First-principles data

r2SCAN run on Ge [Fd-3m], in biaxial tension in (111), equal strains in the plane, free along its normal finished: Ge–Ge distance for the most elongated neighbor pair under 0% biaxial strain = 2.460 Å, Ge–Ge distance for the most elongated neighbor pair under 0.8% biaxial strain = 2.474 Å, Ge–Ge distance for the most elongated neighbor pair under 2% biaxial strain = 2.495 Å, Ge–Ge distance for the most elongated neighbor pair under 4% biaxial strain = 2.532 Å, Ge–Ge distance for the most elongated neighbor pair under 6% biaxial strain = 2.569 Å, Ge–Ge distance for the most elongated neighbor pair under 8% biaxial strain = 2.605 Å